First-principles data

[OFR2] tetragonal GaMnIr2 (space group P4/mmm, tetragonal), spins parallel: atomic volume = 13.6 A^3/atom
[DD-RSH-CAM] CuAu-ordered CuGaS2 (space group P-4m2): calculated band-gap energy = 2.11 eV [measured: CuGaS2 (I-42d): band gap 2.33 eV]
[v2-sregTM] orthorhombic SrPb3V2O8 (space group Amm2, orthorhombic): magnetization M = 0.14 μB per atom
[HLE17] orthorhombic Cs2Na2HfS4 (space group C222, orthorhombic): calculated band-gap energy = 3.87 eV